Crystal & Space group & System & Method & Result \\
\hline
NiCu3Ag2 & P-3m1 & +2% uniaxial strain along [0001] & PET-OMAD-S (machine-learned potential) & strain-induced change in total energy 2.824 meV per atom; uniaxial stress (tension positive) 3.472 GPa \\
Al5As4Sb & I-4m2 & -0.5% uniaxial strain along [001] & MS1 & strain-induced change in total energy 0.150 meV per atom; uniaxial stress (tension positive) -0.377 GPa \\
delta-GaSe & - & [1-100] axis strained uniaxially by -1% & rVV10 & strain-induced change in total energy 0.635 meV per atom; uniaxial stress (tension positive) -0.794 GPa \\
tetragonal BSi2As & I-42d & (001) in-plane biaxial strain of +0.75% & MACE-MPA-0 (machine-learned potential) & strain-induced change in total energy 0.610 meV per atom; average in-plane normal stress (+ tensile, − compressive) 0.799 GPa \\
triclinic ordered Mo0.75W0.25O3 & P1 & (001) in-plane biaxial strain of +3% & DFT-PBEsol & strain-induced change in total energy 0.951 meV per atom \\
NbP2 & C2/m & +3.6% uniaxial strain along [010] & MS0 & strain-induced change in total energy 14.45 meV per atom; uniaxial stress (tension positive) 7.860 GPa \\
rhombohedral ordered In0.8Ga0.2As0.6Sb0.4 & R3m & (11-20) in-plane biaxial strain of +1.5% & DFT-PBEsol & strain-induced change in total energy 3.653 meV per atom; average in-plane normal stress (+ tensile, − compressive) 1.304 GPa \\
Sr2SSe & P4/mmm & -0.75% biaxial strain in the (110) plane & DFT-r2SCAN & strain-induced change in total energy 1.452 meV per atom; average in-plane normal stress (+ tensile, − compressive) -0.970 GPa \\
trigonal Sn3S2Se4 & P-3m1 & +4.5% (0001) biaxial strain, out-of-plane dimension fixed & DFT (LDA) & strain-induced change in total energy 40.47 meV per atom; average in-plane normal stress (+ tensile, − compressive) 5.393 GPa \\
YScV2O8 & I-4 & +1.5% biaxial strain in the (001) plane, other dimensions held & DFT-r2SCAN & strain-induced change in total energy 6.207 meV per atom; average in-plane normal stress (+ tensile, − compressive) 5.720 GPa \\
AgCuHgSnS4 & I-4 & +1.5% biaxial strain in the (100) plane & vdW-DF2 & strain-induced change in total energy 1.379 meV per atom; average in-plane normal stress (+ tensile, − compressive) 0.604 GPa \\
wurtz-stannite Cu2CdSiS4 & - & [010] axis strained uniaxially by +1.5% & DFT-PBEsol & strain-induced change in total energy 1.068 meV per atom; uniaxial stress (tension positive) 1.229 GPa \\
tetragonal Al4NP2Sb & P-4m2 & (110) in-plane biaxial strain of +0.8% & MACE-MPA-0 (machine-learned potential) & strain-induced change in total energy 0.949 meV per atom; average in-plane normal stress (+ tensile, − compressive) 0.981 GPa \\
Rh3Sn & I4/mmm & -3% biaxial strain in the (100) plane, other dimensions held & SevenNet-l3i5 (machine-learned potential) & strain-induced change in total energy 39.06 meV per atom; average in-plane normal stress (+ tensile, − compressive) -14.65 GPa \\
chalcopyrite AgAlTe2 & - & [110] axis strained uniaxially by -0.8% & DFT-PBEsol & strain-induced change in total energy 0.296 meV per atom; uniaxial stress (tension positive) -0.396 GPa \\
gamma-Si3N4 & Fd-3m & sheared by +3.6% between the [001] and [110] axes & DFT (LDA) & strain-induced change in total energy 11.32 meV per atom; shearing stress 12.30 GPa \\